Computed values

[DFT (r2SCAN)] CaCuF6 [R-3, no. 148], +0.8% biaxial strain parallel to (0001): spin polarisation in the vicinity of the Fermi level = 100 %, largest atomic spin magnetic moment = 0.656 μB, energy difference ΔE with respect to the unstrained lattice = 0.264 meV atom⁻¹, average in-plane stress (tensile positive) = 0.264 GPa
[DFT (r2SCAN)] Sc10CuAu [I4/mmm]: spin polarisation in the vicinity of the Fermi level = 23.66 %
[DFT (r2SCAN)] CoPd7 [Fm-3m, no. 225]: spin polarisation in the vicinity of the Fermi level = -45.89 %, G_Hill = 66.06 GPa, VRH Young's modulus = 176.8 GPa, C11 = 237.2 GPa, C12 = 154.1 GPa, C44 = 90.14 GPa
[HSE12s] Ti3Cu [Fm-3m]: spin polarisation in the vicinity of the Fermi level = 12.71 %, G_Hill = 49.65 GPa, VRH Young's modulus = 129.8 GPa, C11 = 145.6 GPa, C12 = 95.42 GPa, C44 = 78.16 GPa
[DFT-PBEsol] Sc4HfTiIn6 [I4/mmm, no. 139]: spin polarisation in the vicinity of the Fermi level = 14.94 %, G_Hill = 48.99 GPa, VRH Young's modulus = 123.3 GPa, Hill-averaged Poisson ratio = 0.258, aggregate compressional wave velocity VP = 4.545 km/s, transverse sound velocity vt of the polycrystalline aggregate = 2.595 km/s
[hybrid DFT (HSE06)] BaIr [R-3m, no. 166], under 6 GPa pressure (remark: doubtful): spin polarisation in the vicinity of the Fermi level = -27.08 %
[DFT (r2SCAN)] CoPdCu2N [P4/mmm, no. 123], -1.5% biaxial strain parallel to (001): spin polarisation in the vicinity of the Fermi level = -59.76 %, largest atomic spin magnetic moment = 1.717 μB, average in-plane stress (tensile positive) = -3.340 GPa
[vdW-DF2] MnCoZn4 [P4/mmm], -3% uniaxial strain along [100], other dimensions held (remark: doubtful): spin polarisation in the vicinity of the Fermi level = -17.44 %